[PBE+D3(BJ)] CdSnO2 in P4mm, tetragonal, on the lattice of MgSnO2: average nearest-neighbour interatomic distance = 2.187 angstrom, mean bond length between the Cd site and its 4 nearest neighbours = 2.231 angstrom
[DFT-PBEsol] InPS4 in I-4, tetragonal, +3% uniaxial strain along [001], other dimensions held: average nearest-neighbour interatomic distance = 2.131 angstrom, min. P–1NN distance = 2.058 angstrom, maximum distance from P to its first-shell neighbors = 2.058 angstrom
[rev-vdW-DF2] GaGe2SbTe5 in P3m1, trigonal, on the lattice of ScGe2SbTe5: average nearest-neighbour interatomic distance = 2.939 angstrom, mean bond length between the Ga site and its 6 nearest neighbours = 2.957 angstrom
[DFT-PBEsol] NiV2O6, two-dimensional crystal, +1.5% biaxial strain in its plane: average nearest-neighbour interatomic distance = 1.718 angstrom, thickness excluding van der Waals radii = 6.013 angstrom, min. O–1NN distance = 1.639 angstrom, maximum distance from O to its first-shell neighbors = 1.790 angstrom
[DFT-PBEsol] Sc2PCl2I, two-dimensional crystal: average nearest-neighbour interatomic distance = 2.573 angstrom, thickness excluding van der Waals radii = 8.661 angstrom, a = 3.701 angstrom, unit cell dimension b = 7.223 angstrom, mean first-shell distance ⟨R⟩ for the Sc site = 2.744 angstrom
[rVV10] α-SnO, +2% biaxial strain in the (001) plane, other dimensions held: average nearest-neighbour interatomic distance = 2.289 angstrom, min. O–1NN distance = 2.289 angstrom, maximum distance from O to its first-shell neighbors = 2.289 angstrom
[DFT-PBEsol] ordered Sn0.25Si0.75 in P21/m, monoclinic, on the lattice of GeSi3: average nearest-neighbour interatomic distance = 2.335 angstrom, mean bond length between the Sn site and its 4 nearest neighbours = 2.559 angstrom
[DFT-PBEsol] GeSi2O6 in C2, -2.4% biaxial strain in the (001) plane, other dimensions held: average nearest-neighbour interatomic distance = 1.637 angstrom, min. Ge–1NN distance = 1.737 angstrom, maximum distance from Ge to its first-shell neighbors = 1.743 angstrom
[DFT-PBE] KTlBr2 in P-3m1, trigonal, on the lattice of KTlI2: average nearest-neighbour interatomic distance = 3.575 angstrom, mean bond length between the Br site and its 6 nearest neighbours = 3.578 angstrom
[DFT-PBE] V2B3 in Cmcm, orthorhombic, +3% shear strain between [001] and [010]: average nearest-neighbour interatomic distance = 1.936 angstrom, min. V–1NN distance = 2.211 angstrom, maximum distance from V to its first-shell neighbors = 2.361 angstrom
[DFT-PBEsol] Zr3Mn8Si in P3m1, trigonal, +2.4% uniaxial strain along [0001], other dimensions held (remark: doubtful): average nearest-neighbour interatomic distance = 2.487 angstrom, min. Zr–1NN distance = 2.773 angstrom, maximum distance from Zr to its first-shell neighbors = 3.069 angstrom
[DFT-PBE] HfSiC2 in P63mc, hexagonal, +1.5% biaxial strain in the (0001) plane, other dimensions held: average nearest-neighbour interatomic distance = 1.992 angstrom, min. C–1NN distance = 1.909 angstrom, maximum distance from C to its first-shell neighbors = 2.227 angstrom